First-principles data

an isolated pair of neutral Cu and W atoms (lowest electronic state found, relative to the separate atoms) was studied in scalar-relativistic CCSD(T) (remark: not checked against measurements; lacks spin-orbit coupling, which matters here), where its interatomic potential at 1.1 Å equals 88.79 eV, its interatomic potential at 1.2 Å equals 54.44 eV, its interatomic potential at 1.3 Å equals 33.50 eV, its interatomic potential at 1.4 Å equals 20.61 eV, its interatomic potential at 1.5 Å equals 12.54 eV and its interatomic potential at 1.6 Å equals 7.366 eV.
a free pair of neutral zinc and lanthanum atoms (ΔE = E_pair − ΣE_atom, lowest electronic state identified) was studied in scalar-relativistic CCSD(T) (remark: not checked against measurements), where its interatomic potential at 1.5 Å equals 23.71 eV, its interatomic potential at 1.6 Å equals 16.49 eV, its interatomic potential at 1.8 Å equals 8.238 eV, its interatomic potential at 2.4 Å equals 0.718 eV and its interatomic potential at 2.6 Å equals 0.178 eV.
a free pair of neutral oxygen and titanium atoms (ΔE = E_pair − ΣE_atom, lowest electronic state identified) was studied in scalar-relativistic ωB97M-V (remark: not checked against measurements), where its interatomic potential at 0.125 Å equals 8874.1 eV, its interatomic potential at 0.15 Å equals 6500.9 eV, its interatomic potential at 0.2 Å equals 3767.8 eV, its interatomic potential at 0.25 Å equals 2344.3 eV, its interatomic potential at 0.3 Å equals 1551.3 eV and its interatomic potential at 0.35 Å equals 1083.5 eV.
Within scalar-relativistic LDA, an isolated pair of neutral Ti and Lu atoms (lowest electronic state found, relative to the separate atoms) (remark: not checked against measurements) is found to have an interatomic potential at 2.2 Å of -2.257 eV.
Within scalar-relativistic Hartree-Fock, an isolated pair of neutral Kr and Te atoms (lowest electronic state found, relative to the separate atoms) (remark: not checked against measurements) is found to have an interatomic potential at 0.7 Å of 956.7 eV, an interatomic potential at 0.8 Å of 584.3 eV, an interatomic potential at 0.9 Å of 366.5 eV, an interatomic potential at 1 Å of 239.7 eV, an interatomic potential at 1.1 Å of 162.5 eV and an interatomic potential at 1.2 Å of 112.5 eV.
a free pair of neutral fluorine and iodine atoms (ΔE = E_pair − ΣE_atom, lowest electronic state identified) was studied in scalar-relativistic Hartree-Fock (remark: not checked against measurements), where its interatomic potential at 1.8 Å equals -0.798 eV.
a free pair of neutral iodine and bismuth atoms (ΔE = E_pair − ΣE_atom, lowest electronic state identified) was studied in scalar-relativistic Hartree-Fock (remark: not checked against measurements; lacks spin-orbit coupling, which matters here), where its interatomic potential at 2 Å equals 7.902 eV, its interatomic potential at 2.2 Å equals 2.724 eV, its interatomic potential at 2.4 Å equals 0.284 eV and its interatomic potential at 2.6 Å equals -0.721 eV.
Within scalar-relativistic PBE0, a free pair of neutral hydrogen and oxygen atoms (ΔE = E_pair − ΣE_atom, lowest electronic state identified) (remark: not checked against measurements) is found to have an interatomic potential at 0.6 Å of 4.725 eV, an interatomic potential at 0.7 Å of -0.926 eV and an interatomic potential at 0.8 Å of -3.473 eV.
a free pair of neutral rubidium and indium atoms (ΔE = E_pair − ΣE_atom, lowest electronic state identified) was studied in scalar-relativistic PBE0 (remark: not checked against measurements), where its interatomic potential at 2.2 Å equals 3.098 eV, its interatomic potential at 2.4 Å equals 1.483 eV, its interatomic potential at 2.6 Å equals 0.608 eV, its interatomic potential at 2.8 Å equals 0.158 eV and its interatomic potential at 3 Å equals -0.218 eV.
an isolated pair of neutral Be and Mo atoms (lowest electronic state found, relative to the separate atoms) was studied in scalar-relativistic CCSD(T) (remark: not checked against measurements), where its interatomic potential at 0.8 Å equals 84.16 eV, its interatomic potential at 0.9 Å equals 51.95 eV, its interatomic potential at 1 Å equals 32.29 eV, its interatomic potential at 1.1 Å equals 20.55 eV, its interatomic potential at 1.2 Å equals 13.65 eV and its interatomic potential at 1.3 Å equals 9.356 eV.
Within scalar-relativistic PBE0, a free pair of neutral rubidium and tellurium atoms (ΔE = E_pair − ΣE_atom, lowest electronic state identified) (remark: not checked against measurements) is found to have an interatomic potential at 2.2 Å of 2.036 eV, an interatomic potential at 2.4 Å of -0.092 eV and an interatomic potential at 2.6 Å of -1.207 eV.
a free pair of neutral arsenic and lanthanum atoms (ΔE = E_pair − ΣE_atom, lowest electronic state identified) was studied in scalar-relativistic ωB97M-V (remark: not checked against measurements), where its interatomic potential at 2.2 Å equals -2.529 eV.
Within scalar-relativistic r2SCAN, a free pair of neutral beryllium and mercury atoms (ΔE = E_pair − ΣE_atom, lowest electronic state identified) (remark: not checked against measurements) is found to have an interatomic potential at 0.45 Å of 722.0 eV, an interatomic potential at 0.5 Å of 533.6 eV, an interatomic potential at 0.6 Å of 310.1 eV, an interatomic potential at 0.7 Å of 190.0 eV, an interatomic potential at 0.8 Å of 117.9 eV and an interatomic potential at 0.9 Å of 73.92 eV.
Within scalar-relativistic LDA, a free pair of neutral hydrogen and bismuth atoms (ΔE = E_pair − ΣE_atom, lowest electronic state identified) (remark: not checked against measurements) is found to have an interatomic potential at 0.3 Å of 567.9 eV, an interatomic potential at 0.35 Å of 394.4 eV, an interatomic potential at 0.4 Å of 280.8 eV and an interatomic potential at 0.45 Å of 204.0 eV.
an isolated pair of neutral Mo and Pb atoms (lowest electronic state found, relative to the separate atoms) was studied in scalar-relativistic MP2 (remark: not checked against measurements; lacks spin-orbit coupling, which matters here), where its interatomic potential at 1.1 Å equals 190.2 eV, its interatomic potential at 1.2 Å equals 126.2 eV, its interatomic potential at 1.3 Å equals 84.48 eV, its interatomic potential at 1.4 Å equals 56.78 eV, its interatomic potential at 1.5 Å equals 38.48 eV and its interatomic potential at 1.6 Å equals 25.77 eV.
an isolated pair of neutral Ni and Hg atoms (lowest electronic state found, relative to the separate atoms) was studied in scalar-relativistic MP2 (remark: not checked against measurements), where its interatomic potential at 1.4 Å equals 30.00 eV, its interatomic potential at 1.5 Å equals 18.87 eV, its interatomic potential at 1.6 Å equals 11.97 eV, its interatomic potential at 2 Å equals 1.326 eV and its interatomic potential at 2.4 Å equals -0.349 eV.
an isolated pair of neutral H and Cr atoms (lowest electronic state found, relative to the separate atoms) was studied in scalar-relativistic MP2 (remark: not checked against measurements; less sure, as one determinant describes the pair poorly), where its interatomic potential at 0.1 Å equals 1840.2 eV and its interatomic potential at 0.125 Å equals 1303.0 eV.
Within scalar-relativistic LDA, a free pair of neutral hydrogen and lanthanum atoms (ΔE = E_pair − ΣE_atom, lowest electronic state identified) (remark: not checked against measurements) is found to have an interatomic potential at 1.2 Å of 3.404 eV, an interatomic potential at 1.3 Å of 1.122 eV, an interatomic potential at 1.4 Å of -0.438 eV, an interatomic potential at 1.5 Å of -1.504 eV and an interatomic potential at 1.6 Å of -2.222 eV.
a system of two uncharged Cu atoms in free space (ΔE = E_pair − ΣE_atom, lowest electronic state identified) was studied in scalar-relativistic PBE0 (remark: not checked against measurements), where its interatomic potential at 0.6 Å equals 686.5 eV, its interatomic potential at 0.7 Å equals 407.0 eV, its interatomic potential at 0.8 Å equals 244.1 eV, its interatomic potential at 0.9 Å equals 145.8 eV, its interatomic potential at 1 Å equals 88.60 eV and its interatomic potential at 1.1 Å equals 54.52 eV.
a free pair of neutral chlorine and titanium atoms (ΔE = E_pair − ΣE_atom, lowest electronic state identified) was studied in scalar-relativistic ωB97M-V (remark: not checked against measurements), where its interatomic potential at 0.5 Å equals 822.7 eV, its interatomic potential at 0.6 Å equals 493.8 eV, its interatomic potential at 0.7 Å equals 311.8 eV, its interatomic potential at 0.8 Å equals 191.7 eV, its interatomic potential at 0.9 Å equals 116.9 eV and its interatomic potential at 1 Å equals 74.18 eV.
a free pair of neutral aluminum and barium atoms (ΔE = E_pair − ΣE_atom, lowest electronic state identified) was studied in scalar-relativistic PBE0 (remark: not checked against measurements), where its interatomic potential at 1.2 Å equals 71.64 eV, its interatomic potential at 1.3 Å equals 50.95 eV, its interatomic potential at 1.4 Å equals 35.80 eV, its interatomic potential at 1.5 Å equals 25.01 eV, its interatomic potential at 1.6 Å equals 17.42 eV and its interatomic potential at 1.8 Å equals 8.405 eV.
Within scalar-relativistic Hartree-Fock, an isolated pair of neutral Te and Au atoms (lowest electronic state found, relative to the separate atoms) (remark: not checked against measurements) is found to have an interatomic potential at 0.4 Å of 8811.2 eV, an interatomic potential at 0.45 Å of 6155.3 eV, an interatomic potential at 0.5 Å of 4457.7 eV, an interatomic potential at 0.6 Å of 2507.4 eV, an interatomic potential at 0.7 Å of 1456.7 eV and an interatomic potential at 0.8 Å of 871.8 eV.
Within scalar-relativistic PBE0, an isolated pair of neutral Zr and Ru atoms (lowest electronic state found, relative to the separate atoms) (remark: not checked against measurements) is found to have an interatomic potential at 0.3 Å of 10500.8 eV, an interatomic potential at 0.35 Å of 7137.2 eV, an interatomic potential at 0.4 Å of 5065.9 eV, an interatomic potential at 0.45 Å of 3551.2 eV, an interatomic potential at 0.5 Å of 2555.8 eV and an interatomic potential at 0.6 Å of 1436.9 eV.
an isolated pair of neutral Ne and Rb atoms (lowest electronic state found, relative to the separate atoms) was studied in scalar-relativistic r2SCAN (remark: not checked against measurements), where its interatomic potential at 1.1 Å equals 46.51 eV, its interatomic potential at 1.2 Å equals 32.87 eV, its interatomic potential at 1.3 Å equals 23.40 eV, its interatomic potential at 1.4 Å equals 16.56 eV, its interatomic potential at 1.5 Å equals 11.59 eV and its interatomic potential at 1.6 Å equals 8.034 eV.
an isolated pair of neutral Nb and Ta atoms (lowest electronic state found, relative to the separate atoms) was studied in scalar-relativistic CCSD(T) (remark: not checked against measurements; lacks spin-orbit coupling, which matters here), where its interatomic potential at 1.8 Å equals -1.972 eV.
Within scalar-relativistic ωB97M-V, a free pair of neutral nickel and rhodium atoms (ΔE = E_pair − ΣE_atom, lowest electronic state identified) (remark: not checked against measurements) is found to have an interatomic potential at 0.7 Å of 559.1 eV, an interatomic potential at 0.8 Å of 320.3 eV, an interatomic potential at 0.9 Å of 191.3 eV, an interatomic potential at 1 Å of 116.6 eV, an interatomic potential at 1.1 Å of 71.35 eV and an interatomic potential at 1.2 Å of 43.38 eV.
an isolated pair of neutral Ti and Fe atoms (lowest electronic state found, relative to the separate atoms) was studied in scalar-relativistic ωB97M-V (remark: not checked against measurements), where its interatomic potential at 0.2 Å equals 10648.3 eV, its interatomic potential at 0.25 Å equals 6530.8 eV, its interatomic potential at 0.3 Å equals 4178.3 eV, its interatomic potential at 0.35 Å equals 2802.1 eV, its interatomic potential at 0.4 Å equals 1968.3 eV and its interatomic potential at 0.45 Å equals 1435.8 eV.
an isolated pair of neutral He and Lu atoms (lowest electronic state found, relative to the separate atoms) was studied in scalar-relativistic CCSD(T) (remark: not checked against measurements), where its interatomic potential at 1.4 Å equals 4.623 eV, its interatomic potential at 1.5 Å equals 3.100 eV, its interatomic potential at 1.6 Å equals 2.107 eV and its interatomic potential at 3.25 Å equals 0.085 eV.
a free pair of neutral fluorine and iridium atoms (ΔE = E_pair − ΣE_atom, lowest electronic state identified) was studied in scalar-relativistic r2SCAN (remark: not checked against measurements; lacks spin-orbit coupling, which matters here), where its interatomic potential at 1.4 Å equals 1.862 eV, its interatomic potential at 1.5 Å equals -1.399 eV and its interatomic potential at 1.6 Å equals -3.067 eV.
a free pair of neutral chlorine and thallium atoms (ΔE = E_pair − ΣE_atom, lowest electronic state identified) was studied in scalar-relativistic CCSD(T) (remark: not checked against measurements; lacks spin-orbit coupling, which matters here), where its interatomic potential at 1.6 Å equals 10.64 eV, its interatomic potential at 1.8 Å equals 1.966 eV, its interatomic potential at 2 Å equals -2.010 eV and its interatomic potential at 2.2 Å equals -3.691 eV.
an isolated pair of neutral Co and Au atoms (lowest electronic state found, relative to the separate atoms) was studied in scalar-relativistic CCSD(T) (remark: not checked against measurements), where its interatomic potential at 1.4 Å equals 26.74 eV and its interatomic potential at 2.2 Å equals -1.454 eV.
Within scalar-relativistic Hartree-Fock, a free pair of neutral fluorine and platinum atoms (ΔE = E_pair − ΣE_atom, lowest electronic state identified) (remark: not checked against measurements; lacks spin-orbit coupling, which matters here) is found to have an interatomic potential at 0.8 Å of 187.7 eV, an interatomic potential at 0.9 Å of 113.7 eV, an interatomic potential at 1 Å of 69.09 eV, an interatomic potential at 1.1 Å of 41.12 eV, an interatomic potential at 1.2 Å of 23.58 eV and an interatomic potential at 1.3 Å of 12.79 eV.